First-principles data

At the GGA-PBEsol level, Zn on Si's site in 4H-SiC (P63mc) (4H polytype, hexagonal (h) Si site, charge -1, 1 unpaired electron) (remark: its small supercell probably lowers the symmetry; rough, as its electronic state depends on the k-points; sensitive to a small gap between the defect's levels) shows a radial force constant of the shortest Zn–C pair of 7.4 eV/Å², a radial Zn–C force constant kr (2nd closest neighbouring C atom) of 5.4 eV/Å² and a radial force constant per pair for the 3rd to 4th shortest Zn–C distances of 4.1 eV/Å².